crystal  case  method  remark  result
clean C54-TiSi$_{2}$(001)  S atom (bonded to Si and Ti of the surface) of reacted SO2 (split into 2 × O (on Si and Ti) and S (on Si and Ti)), coverage 0.64 per nm²  r2SCAN ΔSCF on r2SCAN+rVV10 geometries  its lab check passed, but had no case like this; the thin slab distorts; the surface is metastable, as it has a lower form; other products may be lower  binding energy of the S 2p3/2 photoemission line (zero at the Fermi level, calibrated using one measured line) 160.71 eV
zinc-blende ZnS(110) with one H$_{2}$S per top-layer Zn, one third dissociated to SH + H  surface S atom (bonded to H, and to 2 O of the adsorbate; 0.9 Å above the adsorbate-free surface's top heavy atom) beside reacted O3 (split into HO2 (with H from the slab, on S) and HOS (with SH from the slab, on Zn)), coverage 0.82 per nm²  r2SCAN ΔSCF on r2SCAN+rVV10 geometries  its lab check passed, but had no case like this; the surface is metastable, as it has a lower form; other products may be lower; less sure, as electrons probably drifted into a level that the hole pulls down  binding energy E$_{b}$ of the sulfur 2p3/2 level with respect to the vacuum level of the surface without adsorbates (calibrated to one measured line) 172.29 eV; ΔBE(S 2p3/2) vs. the substrate peak 5.92 eV; final-state relaxation term in BE(S 2p3/2) − BE(substrate S 2p3/2) 1.27 eV
SH/H-terminated Ge(100)-(2×1) (one of each per dimer, all SH on the same side of the dimer row)  surface S atom (bonded to H and Ge, and to Hf of the adsorbate; level with the adsorbate-free surface's top heavy atom) beside the adsorbed product of the step S-H* + HfCl4 → S-HfCl3* + HCl, coverage 0.78 per nm²  HSE06 ΔSCF on r2SCAN+rVV10 geometries  its lab check passed, but had no case like this; the product may have lower forms  binding energy E$_{b}$ of the sulfur 2p3/2 level with respect to the vacuum level of the surface without adsorbates (calibrated to one measured line) 168.00 eV
SiO$_{2}$/Si(001) structure after nitridation  added S atom (bonded to 2 Si at 2.12 to 2.16 Å with an angle of 110°; 0.4 Å into the Si from the interface) at a regular Si-Si bond with added S (charge 0; 0.9 Å into the Si from the interface) in a stack  HSE06 ΔSCF  atoms' shifts narrowly missed their lab check; one small model of the interface  S 2p3/2 BE (vs. Si VBM, calibrated to one measured peak) 161.12 eV
OH/H-terminated Si(100)-(2×1) (one of each per dimer, all OH on the same side of the dimer row)  S atom (in O2S; bonded to 2 O) of reacted SO2 (inserted into a surface Si-Si bond), coverage 0.85 per nm²  HSE06 ΔSCF on r2SCAN+rVV10 geometries  its lab check passed, but had no case like this; the surface is metastable, as it has a lower form; other products may be lower; less sure, as electrons probably drifted into a level that the hole pulls down  binding energy E$_{b}$ of the sulfur 2p3/2 level with respect to the vacuum level of the surface without adsorbates (calibrated to one measured line) 169.50 eV
amorphous Al$_{2}$O$_{3}$ on an amorphous In$_{3}$GaZn$_{2}$O$_{8}$ substrate  added S atom (bonded to 2 O at 1.64 to 1.66 Å with an angle of 98°; 1.3 Å into the amorphous In3GaZn2O8 from the interface) at an O vacancy with added S (charge +4; 1.3 Å into the amorphous In3GaZn2O8 from the interface) in a stack  PBEsol ΔSCF on HSE06 geometries  atoms' shifts narrowly missed their lab check; one small model of the interface; includes a wider rearrangement of the stack; atoms move off their sites; the passivant doesn't stay bonded at the defect  S 2p3/2 core-level binding energy referenced to the a-In$_{3}$GaZn$_{2}$O$_{8}$ VBM (calibrated against one experimental line) 164.16 eV